Computed values

## bare (100)-oriented silicon surface with asymmetric dimers in a primitive (2×2) pattern, surface Si atom (bonded to 3 Si, and to O of the adsorbate; 0.5 Å below the adsorbate-free surface's top heavy atom) beside intact adsorbed H2O2, surface concentration Γ = 0.85 nm⁻²
r²SCAN ΔSCF on r²SCAN+rVV10 geometries results
remark: at best metastable, as a reacted form is lower
Si 2p3/2 core-electron binding energy (CEBE) from the adsorbate-free substrate's vacuum level on a scale anchored to one measured line: 105.18 eV
E_B(Si 2p3/2) − E_B(substrate Si 2p3/2): 0.94 eV
initial-state Si 2p3/2 chemical shift referenced to the substrate signal: 0.82 eV
ΔBE_final(Si 2p3/2) vs. substrate peak: 0.12 eV

## hydroxylated α-cristobalite SiO2(101) (single silanols, 4.9 OH/nm²), surface Si atom (bonded to 3 O, and to Al of the adsorbate; 1.7 Å below the adsorbate-free surface's top heavy atom) beside reacted AlCl (turned into AlClHO (with OH from the slab, on O and Si)), surface concentration Γ = 0.61 nm⁻²
HSE06 ΔSCF on r²SCAN+rVV10 geometries results
remark: its lab check passed, but had no case like this; other products may be lower
Si 2p3/2 core-electron binding energy (CEBE) from the adsorbate-free substrate's vacuum level on a scale anchored to one measured line: 107.54 eV
E_B(Si 2p3/2) − E_B(substrate Si 2p3/2): -1.15 eV